Calculations on RbKCd2Cl4Br2 in I4/mmm with AM05 yield a mean electron effective mass of 0.21 electron masses.